self-trapped holes (a peroxide at charge +2) in amorphous Ga2O3, on atoms within a few Å of an O site at the top of the valence band, originally bonded to Ga at 1.80 Å, Ga at 1.87 Å, Ga at 2.13 Å
functional: HSE06 hybrid DFT
remark: a learned potential made the glass; not checked against measurements, and a related check on crystals missed; a single hole may be bound too weakly; one site in one model
E_CBM - E(2+/1+): 2.15 eV
E_CBM - E(1+/0): 3.19 eV
E(2+/1+) - E_VBM: 1.52 eV
E(1+/0) - E_VBM: 0.49 eV